DFT results

When the (100) facet of silicon carbide (SiC) in Pnnm is calculated with r2SCAN, the ionization energy is 5.72 eV. As measured, SiC (cubic, F-43m) has an ionisation energy of 7 eV (photoemission threshold).

We ran G0W0 with spin-orbit coupling on potassium bismuth oxide (K3BiO) in P2_1/m and found that its theoretical Eg is 1.40 eV.

We ran r2SCAN+rVV10 on LiYC3Te2 in P21/m and found that its compression modulus is 57 GPa.

We ran r2SCAN on the (010) facet of sodium titanium oxide (Na2TiO3) in Cc and found that its ionization energy is 4.64 eV.

When CdNiSi2O6 in C2/c is calculated with r2SCAN+U, the highest magnetic moment on any atom is 1.73 μ_B, the volume magnetization μ0M is 0.00 T and the E(lowest non-FM order) − E(FM) is -2 meV per magnetic atom.

When Li3Hg2Zn7In3S15 in Cm is calculated with r2SCAN, the net magnetization is 0.00 Bohr magnetons per atom.

When Tl2Si2O5 in Fm-3m is calculated with HSE06, the net magnetization is 0.00 Bohr magnetons per atom.

When LiZnTi4O8 in F-43m is calculated with r2SCAN, the D_calc is 4.36 g/cc, the energy relative to the most stable decomposition products is 65 meV per atom, the cohesive energy is 6.09 eV per atom and the DOS at EF is 0.46 per eV per atom.

We ran G0W0@r2SCAN (with r2SCAN's spin-orbit coupling added) on IrAsSe in Pmn2_1 and found that its theoretical spin-orbit-corrected G0W0 minimum direct gap is 1.76 eV and its theoretical difference between the direct and fundamental band gaps (G0W0+SOC) is 0.72 eV.

When BaAg(SO4)2 in C2/m is calculated with r2SCAN, the net magnetization is 0.00 Bohr magnetons per atom.

When the (40-1) facet of Pd5Pb3 intermetallic in C2/c is calculated with r2SCAN, the surface energy σ is 0.89 J/m2.

When nickel copper zinc germanide (Ni2Cu2Zn3Ge) in Pmmn is calculated with r2SCAN+rVV10, the D_calc is 8.85 g/cc, the energy relative to the most stable decomposition products is 24 meV per atom, the cohesive energy is 3.57 eV per atom and the DOS at EF is 0.28 per eV per atom.